Calculated properties

[r²SCAN-D4//PBE0-D3(BJ)] gas-phase reaction HfCp(NEt2)3 → HfCp(NEt2)2 + NEt2 (remark: not checked against measurements): bond dissociation enthalpy at 298 K = 341.3 kJ/mol
[PBE0-D3(BJ)] gas-phase reaction InMe2(SH) → InMe2 + SH (remark: not checked against measurements): bond dissociation enthalpy at 298 K = 330.2 kJ/mol, reaction entropy at 298 K and 1 bar = 145 J/(mol K)
[r²SCAN-D4//PBE0-D3(BJ)] gas-phase reaction Fe(dmap)3 → Fe(dmap)2 + dmap, dmap: 1-dimethylamino-2-propoxo (remark: not checked against measurements; a ground state's spin is unsure): bond dissociation enthalpy at 298 K = 264.5 kJ/mol
[PBE0-D3(BJ)] gas-phase reaction Te(OSiMe3)2 → Te(OSiMe3) + OSiMe3 (remark: not checked against measurements): bond dissociation enthalpy at 298 K = 283.9 kJ/mol, reaction entropy at 298 K and 1 bar = 195 J/(mol K)
[PBE0-D3(BJ)] gas-phase reaction SeMe(NHMe) → SeMe + NHMe (remark: not checked against measurements): bond dissociation enthalpy at 298 K = 213.8 kJ/mol, reaction entropy at 298 K and 1 bar = 162 J/(mol K)
[PBE0-D3(BJ)] the gas-phase reaction WO2Et2 → WO2Et + Et: bond dissociation enthalpy at 298 K = 302.1 kJ/mol, reaction entropy at 298 K and 1 bar = 180 J/(mol K)
[ωB97M-V//PBE0-D3(BJ)] gas-phase reaction Pd(guan)2 → Pd(guan) + guan, guan: N,N'-diisopropyl-2-dimethylamidoguanidinato (remark: not checked against measurements): bond dissociation enthalpy at 298 K = 330.2 kJ/mol, Gibbs energy of reaction at 298 K and 1 bar = 255 kJ/mol, Gibbs energy of reaction at 500 K and 1 bar = 204 kJ/mol, Gibbs energy of reaction at 700 K and 1 bar = 154 kJ/mol
[ωB97M-V//PBE0-D3(BJ)] the gas-phase reaction SiF3(NH2) → SiF3 + NH2 (remark: not checked against measurements): bond dissociation enthalpy at 298 K = 503.7 kJ/mol, Gibbs energy of reaction at 298 K and 1 bar = 458 kJ/mol, Gibbs energy of reaction at 500 K and 1 bar = 427 kJ/mol, Gibbs energy of reaction at 700 K and 1 bar = 396 kJ/mol
[PBE0-D3(BJ)] gas-phase reaction TiCl3(NEt2) → TiCl2(NEt2) + Cl: bond dissociation enthalpy at 298 K = 400.5 kJ/mol, reaction entropy at 298 K and 1 bar = 141 J/(mol K)
[r²SCAN-D4//PBE0-D3(BJ)] gas-phase reaction SiH(NMe2)3 → Si(NMe2)3 + H: bond dissociation enthalpy at 298 K = 371.7 kJ/mol
[ωB97M(2)//PBE0-D3(BJ)] gas-phase reaction InH2Cl → InHCl + H (remark: not checked against measurements): bond dissociation enthalpy at 298 K = 290.9 kJ/mol
[CCSD(T)//PBE0-D3(BJ)] gas-phase reaction ZrCl2(NH2)2 → ZrCl2(NH2) + NH2 (remark: not checked against measurements): bond dissociation enthalpy at 298 K = 411.0 kJ/mol